Simulation summary

According to r²SCAN, Co₄YLu (space group P3̄m1, No. 164) (no spin) has a volumetric mass density of 9.68 g/cm3, a cohesion energy of 4.53 eV per atom and a DOS(EF) of 0.81 per eV per atom.